DFT results

1. rhombohedral V3Ru4Si [R-3m]: r2SCAN unscreened free-carrier plasma energy ħω_p 2.94 eV, minimum unscreened ħω_p over polarizations 2.01 eV, ħω of the lowest plasmon 17.99 eV, αs (opaque sample) 40 %, daylight transmittance of a 10 nm film 10 %, hyperbolic bandwidth 0.00 eV
2. tetragonal HfCo2SiB [I4mm]: r2SCAN Hf 5d projected DOS at the Fermi level (states/eV per Hf atom) 0.61, Co 3d projected DOS at the Fermi level (states/eV per Co atom) 0.63, Si 3p projected DOS at the Fermi level (states/eV per Si atom) 0.19, B 2p projected DOS at the Fermi level (states/eV per B atom) 0.10
3. trigonal KCaMoF6 [P-31c]: r²SCAN+U m(Mo) 1.76 μ_B, m(F) 0.03 μ_B
4. orthorhombic Na2AcInS4 [Imma]: r2SCAN S 3p orbital occupancy per atom 4.8, VBM-referenced center of mass of the occupied S 3p partial DOS -1.31 eV